Calculated properties

formula  space group  system  functional  remark  result
α-alumina  -  pair made of a calcium atom occupying an aluminum lattice site and a silicon atom occupying an aluminum lattice site, charge +1, spin 1/2, about C1 symmetry, nucleus: O with 4 Al at 1.84 to 1.98 Å, 2.8 Å from the atom with the most spin  r²SCAN on HSE06 geometries  in a test radical the isotropic part was over 25% off the all-electron value  ¹⁷O isotropic hyperfine coupling constant -4.71 MHz; ¹⁷O dipolar hyperfine coupling T (A∥ = a_iso + 2T) -5.23 MHz
antiferrodistortive strontium titanate  -  iridium atom occupying a titanium lattice site, charge 0, spin 1/2, about C1 symmetry, nucleus: O with 2 Ti at 1.88 to 2.03 Å and 2 Sr at 2.67 to 2.69 Å, 4.44 Å from the atom with the most spin  HSE06 hybrid DFT  some of the distortion may be the host's own  ¹⁷O isotropic hyperfine coupling constant -0.86 MHz; ¹⁷O dipolar hyperfine coupling T (A∥ = a_iso + 2T) -1.19 MHz; ¹⁷O quadrupolar coupling constant CQ -1.01 MHz; asymmetry of the EFG tensor 0.06; integrated spin magnetization in the atom's Voronoi volume 0.007 electrons; net p-electron spin within the atom's projector augmented-wave sphere 0.005 electrons
HfZrO4  Pc  Co on Hf's site, polar orthorhombic phase, Hf and Zr in alternate (001) planes, charge -3, spin 1, about C1 symmetry, nucleus: O with 1 Zr at 2.01 Å, 1 Hf at 2.04 Å and 1 Co at 2.07 Å, 2.07 Å from the atom with the most spin  PBEsol on HSE06 geometries  -  ¹⁷O isotropic hyperfine coupling constant -12.3 MHz; ¹⁷O dipolar hyperfine coupling T (A∥ = a_iso + 2T) -2.09 MHz; ¹⁷O quadrupolar coupling constant CQ -1.93 MHz; integrated spin magnetization in the atom's Voronoi volume 0.024 electrons
B1 magnesium oxide  -  pair made of a titanium atom occupying a magnesium lattice site and a missing magnesium atom, charge +2, spin 1, about C2v symmetry, nucleus: O with 6 Mg at 2.08 to 2.14 Å, 2.95 Å from the atom with the most spin, mean of 4 alike  HSE06 hybrid DFT  HSE06, which gave the structure, may spread the hole too far  ¹⁷O isotropic hyperfine coupling constant -1.04 MHz; ¹⁷O dipolar hyperfine coupling T (A∥ = a_iso + 2T) -2.56 MHz; ¹⁷O quadrupolar coupling constant CQ -0.72 MHz; asymmetry of the EFG tensor 0.51; integrated spin magnetization in the atom's Voronoi volume 0.028 electrons; Ns↑ − Ns↓ in the atom's PAW sphere 0.001 electrons
hafnium oxide  Pca21, No. 29  pair made of an yttrium atom occupying a hafnium lattice site and a zirconium atom occupying a hafnium lattice site, charge +1, spin 1, about C1 symmetry, nucleus: O with 3 Hf at 2.13 to 2.27 Å and 1 O at 2.34 Å, with the most spin  r²SCAN on HSE06 geometries  the electron may be partly the host's own; in a test radical the isotropic part was over 25% off the all-electron value  ¹⁷O isotropic hyperfine coupling constant -39.1 MHz; ¹⁷O dipolar hyperfine coupling T (A∥ = a_iso + 2T) -40.6 MHz
rutile TiO2  P42/mnm  Al on Ti's site next to F on O's site, charge +1, spin 1/2, about C1 symmetry, nucleus: O with 3 Ti at 1.90 to 2.01 Å, 2.79 Å from the atom with the most spin, mean of 2 alike  HSE06 hybrid DFT  -  ¹⁷O isotropic hyperfine coupling constant -4.72 MHz; ¹⁷O dipolar hyperfine coupling T (A∥ = a_iso + 2T) -3.76 MHz; ¹⁷O quadrupolar coupling constant CQ 1.71 MHz; asymmetry of the EFG tensor 0.89; integrated spin magnetization in the atom's Voronoi volume 0.020 electrons; Ns↑ − Ns↓ in the atom's PAW sphere 0.001 electrons
bixbyite yttrium oxide  -  pair made of a germanium atom occupying an yttrium lattice site and a germanium atom occupying an yttrium lattice site, charge +1, spin 1/2, on the Y site with 6 O at a mean 2.28 Å and the Y site with 6 O at a mean 2.28 Å, about C1 symmetry, nucleus: O with 3 Y at 2.17 to 2.23 Å, 2.59 Å from the atom with the most spin  r²SCAN on HSE06 geometries  this charge is never the stable one; in a test radical the isotropic part was over 25% off the all-electron value  ¹⁷O isotropic hyperfine coupling constant -43.6 MHz; ¹⁷O dipolar hyperfine coupling T (A∥ = a_iso + 2T) -9.88 MHz
m-zirconia  -  pair made of a chlorine atom occupying an oxygen lattice site and a niobium atom occupying a zirconium lattice site, charge 0, spin 1, on the O site with 3 Zr at a mean 2.09 Å, about C1 symmetry, nucleus: O with 3 Zr at 2.15 to 2.24 Å and 1 Nb at 2.24 Å, 2.24 Å from the atom with the most spin  DD-PBE0 on HSE06 geometries  -  ¹⁷O isotropic hyperfine coupling constant 1.07 MHz; ¹⁷O dipolar hyperfine coupling T (A∥ = a_iso + 2T) 1.16 MHz; ¹⁷O quadrupolar coupling constant CQ -1.37 MHz; integrated spin magnetization in the atom's Voronoi volume 0.046 electrons